First-principles data

* monoclinic (P21/c) Hf0.5Zr0.5O2 with Y on 12.5% and Ce on 6.25% of cation sites and compensating vacancies on 3.12% of O sites, zero pressure, one Hf13Zr13Y4Ce2O62 SQS: HSE06 on r2SCAN+rVV10 geometries (remark: not checked against measurements; the polar phase is strongly distorted; a more distorted form of the stress-free polar phase is lower; the monoclinic phase is strongly distorted) total energy difference with respect to the polar Pca2_1 polymorph -25.0 meV per formula unit
* t-phase ZrO2 (P42/nmc) with 12.5% Yb (cation-site basis) and 3.12% compensating O vacancies (O-site basis), zero pressure, one Zr28Yb4O62 SQS: r2SCAN+rVV10 (remark: this method missed its lab check) total energy difference with respect to the polar Pca2_1 polymorph -38.0 meV per formula unit
* monoclinic (P21/c) ZrO2 with Y on 6.25% of the cation sites, Ge on 3.12% of the cation sites and compensating vacancies on 1.56% of the O sites, stress-free, one quasi-random Zr29Y2GeO63 cell: r2SCAN+rVV10 (remark: not checked against measurements) total energy difference with respect to the polar Pca2_1 polymorph -19.8 meV per formula unit
* monoclinic (P21/c) HfO2 with Al on 6.25% and Ti on 3.12% of cation sites and compensating vacancies on 1.56% of O sites, zero pressure, one Hf29Al2TiO63 SQS: r2SCAN+rVV10 (remark: not checked against measurements) total energy difference with respect to the polar Pca2_1 polymorph -37.2 meV per formula unit
* Mg-doped monoclinic Hf0.5Zr0.5O2 (P21/c) with Mg on 3.12% of cation sites and charge-compensating vacancies on 1.56% of O sites, zero pressure, one Zr16Hf15MgO63 SQS: DFT (r2SCAN) (remark: not checked against measurements) total energy difference with respect to the polar Pca2_1 polymorph -54.2 meV per formula unit
* monoclinic (P21/c) ZrO2 with Mn on 3.12% of the cation sites and compensating vacancies on 1.56% of the O sites, stress-free, one quasi-random Zr31MnO63 cell: r2SCAN+rVV10 (remark: not checked against measurements) total energy difference with respect to the polar Pca2_1 polymorph -30.2 meV per formula unit
* La+Ta co-substituted HfO2 with the tetragonal P42/nmc structure (cation-site fractions: 6.25% La, 6.25% Ta), zero pressure, one Hf28La2Ta2O64 SQS: DFT (r2SCAN) (remark: the same calculation in r2SCAN+rVV10 missed its lab check; the tetragonal cell is distorted, and is tetragonal only on average) total energy difference with respect to the polar Pca2_1 polymorph 41.4 meV per formula unit
* antipolar orthorhombic (Pbca) ZrO2 with La on 12.5% of the cation sites, Ge on 6.25% of the cation sites and compensating vacancies on 3.12% of the O sites, stress-free, one quasi-random Zr26La4Ge2O62 cell: DFT-PBEsol (remark: not checked against measurements; the polar phase is strongly distorted; a more distorted form of the stress-free polar phase is lower; the antipolar phase is strongly distorted) total energy difference with respect to the polar Pca2_1 polymorph -3.3 meV per formula unit
* (Y, Sc)-codoped HfO2 in the antipolar Pbca structure (6.25% and 6.25% cation substitution, respectively, with compensating vacancies at 3.12% of O sites), zero pressure, one Hf28Y2Sc2O62 SQS: DFT (LDA) (remark: not checked against measurements) total energy difference with respect to the polar Pca2_1 polymorph -3.9 meV per formula unit
* tetragonal (P42/nmc) ZrO2 with Sm on 12.5% of the cation sites and compensating vacancies on 3.12% of the O sites, stress-free, one quasi-random Zr28Sm4O62 cell: DFT-PBEsol (remark: the same calculation in r2SCAN+rVV10 missed its lab check; a more distorted form of the stress-free polar phase is lower) total energy difference with respect to the polar Pca2_1 polymorph -51.2 meV per formula unit